{"formula": "Sr3AsP2", "sg": "P-62m", "xc": "HSE06 hybrid DFT", "total magnetic moment per atom [μB/atom]": 0.0}
{"formula": "OsAl6", "sg": "Cmcm", "xc": "r2SCAN meta-GGA", "total magnetic moment per atom [μB/atom]": 0.0}
{"formula": "TiCrAs", "sg": "P-62m", "xc": "r2SCAN meta-GGA", "total magnetic moment per atom [μB/atom]": 0.7}
{"formula": "Ni2CrSe4", "sg": "Cm", "xc": "r2SCAN meta-GGA", "total magnetic moment per atom [μB/atom]": 0.3}
{"formula": "BaAg2SiSe4", "sg": "I-42m", "xc": "HSE06 hybrid DFT", "total magnetic moment per atom [μB/atom]": 0.0}
{"formula": "Hf4BN2", "sg": "C2/m", "xc": "r2SCAN meta-GGA", "total magnetic moment per atom [μB/atom]": 0.0}
{"formula": "α-manganese(II) molybdate", "xc": "r2SCAN+U", "total magnetic moment per atom [μB/atom]": 0.0}
{"formula": "Hf3Se2", "sg": "I4/mmm", "xc": "rev-vdW-DF2", "total magnetic moment per atom [μB/atom]": 0.0}
{"formula": "Sr5Ti2N6", "sg": "P-1", "xc": "HSE06 hybrid DFT", "total magnetic moment per atom [μB/atom]": 0.0}
{"formula": "Ba2CuO2I", "sg": "P21/m", "xc": "r2SCAN meta-GGA", "total magnetic moment per atom [μB/atom]": 0.0}
{"formula": "Nb4W3", "sg": "R-3m", "xc": "r2SCAN meta-GGA", "total magnetic moment per atom [μB/atom]": 0.0}
{"formula": "CaBe7Sn8Sb16", "sg": "I-4", "xc": "HSEsol", "total magnetic moment per atom [μB/atom]": 0.0}
{"formula": "ScCd3", "sg": "P63/mmc", "xc": "r2SCAN meta-GGA", "total magnetic moment per atom [μB/atom]": 0.0}
{"formula": "K3GdI3Cl3", "sg": "R3", "xc": "r2SCAN+rVV10", "remark": "the magnetic order is undecided", "total magnetic moment per atom [μB/atom]": 0.7}
{"formula": "LuGaO3", "sg": "P63cm", "xc": "HSE06 hybrid DFT", "total magnetic moment per atom [μB/atom]": 0.0}
{"formula": "CaTe3", "sg": "Cmcm", "xc": "r2SCAN+rVV10", "total magnetic moment per atom [μB/atom]": 0.0}
{"formula": "Mg4PdGa", "sg": "F-43m", "xc": "r2SCAN meta-GGA", "total magnetic moment per atom [μB/atom]": 0.0}
{"formula": "Pr4PdHg", "sg": "F-43m", "xc": "r2SCAN+rVV10", "remark": "4f moments left out", "total magnetic moment per atom [μB/atom]": 0.0}
{"formula": "NaGdTiO4", "sg": "Pbcm", "xc": "r2SCAN+U", "total magnetic moment per atom [μB/atom]": 0.0}
{"formula": "Ba2ZnIn3", "sg": "Cm", "xc": "r2SCAN+rVV10", "total magnetic moment per atom [μB/atom]": 0.0}
{"formula": "SmRhBi", "sg": "Pnma", "xc": "r2SCAN+rVV10", "remark": "4f moments left out", "total magnetic moment per atom [μB/atom]": 0.0}
{"formula": "Sr7PbW16O48", "sg": "C2/m", "xc": "r2SCAN+U", "remark": "the magnetic order is undecided", "total magnetic moment per atom [μB/atom]": 0.2}
{"formula": "Tm3S2", "sg": "R-3m", "xc": "r2SCAN meta-GGA", "remark": "4f moments left out", "total magnetic moment per atom [μB/atom]": 0.2}
{"formula": "MgFeGaO4", "sg": "Imma", "xc": "HSE06 hybrid DFT", "total magnetic moment per atom [μB/atom]": 0.7}